DFT results

Ti2ZrMoTe8, neutral tellurium-site vacancy (next to 2 Ti and 1 Zr) in a sheet, 24-atom cell; hybrid DFT (HSE06) (remark: not the ground state); net spin moment of the cell: 5.949 μB; largest spin moment on one atom: 2.257 μB
VSn2PtSe8 (space group P2/m, No. 10), nitrogen replacing selenium (next to 1 Pt and 2 Sn), 1 in 16; HSE06+D3(BJ) (remark: doubtful: the run may have ended in a false, metastable or unconverged electronic or spin state); net spin moment of the cell: 1.514 μB
Mg3BN3 (space group P63/m), neutral B interstitial, 28-atom cell; PBEsol+SOC; net spin moment of the cell: 1 μB; largest spin moment on one atom: 0.246 μB; largest orbital moment on one atom, in size: 0.000 μB
NaH4AsO5 (space group P21/m, No. 11), molybdenum replacing arsenic, 1 in 4; r2SCAN+D3(BJ); net spin moment of the cell: 1 μB; largest spin moment on one atom: 0.476 μB
Hf2FeIn (space group P4/mmm, No. 123), cobalt replacing iron, 25% Co; WC (remark: doubtful); net spin moment of the cell: 1.313 μB
Pb4S3Se (space group Fmm2), neutral S-on-Pb antisite (next to 5 S and 1 Se), 32-atom cell; DFT (r2SCAN) (remark: doubtful: the moment doesn't fit the electron count, so bands are partly filled on this k-mesh); net spin moment of the cell: 1.871 μB; largest spin moment on one atom: 0.544 μB
SrNb2V2O11 (space group Cm), Hf substituting for V (site 1 of 2), 1 in 4; DFT (r2SCAN); net spin moment of the cell: 1 μB
Ag3PSe4 (space group Pmn21), Cr substituting for Ag (site 2 of 2), 1 in 12; DFT (PBEsol); net spin moment of the cell: 4.926 μB; largest spin moment on one atom: 3.624 μB